DFT results

When the aqueous oxidation of the Si-Si bond of SiF-Si under the dimer of a nine-atom cage cut from Si(100) and capped with H (a cluster model of silicon) by H2O2 (3 further explicit waters, etchant at 1 mol/L, multistep oxidation) is calculated with LC-ωPBE-D3(BJ)/SMD//B3LYP-D4 (remark: this method missed its lab check), the Gibbs energy barrier at 25 °C (largest rise from the reactants or any minimum reached first) is 103.1 kJ/mol and the log10 of the Eyring rate per bond in s⁻¹ (25 °C, 1 mol/L of etchant) is -5.3.
When the gas-phase ion-pair formation e⁻ + Ti(OMe)4(OH2) → Ti(OMe)4⁻ + H2O⁺ + e⁻ is calculated with B2GP-PLYP-D3(BJ)//ωB97X-D3(BJ) (remark: not checked against measurements), the thermochemical threshold energy at 0 K is 12.65 eV.